Calculated properties

AgCN (space group R3m), +0.5% biaxial strain in the (11-20) plane / rev-vdW-DF2 / hole mass (harmonic mean over directions) 1.509 m_e / energy relative to the unstrained cell 0.541 meV/atom / mean in-plane stress, positive in tension 1.012 GPa
rhombohedral SnPb3MgTe5 (space group R-3m), ordered R3m structure with 14% unlike-atom pairs / r²SCAN / hole mass (harmonic mean over directions) 0.209 m_e / energy relative to the R3m order with 29% unlike pairs 4.693 meV/atom
monoclinic C4H7BrINSe2 (space group Cc) / GGA-PBEsol (remark: doubtful) / hole mass (harmonic mean over directions) 3.211 m_e
CO2-III, under uniaxial strain of +2.4% in the [100] direction, other dimensions fixed / GLLB-SC / hole mass (harmonic mean over directions) 4.569 m_e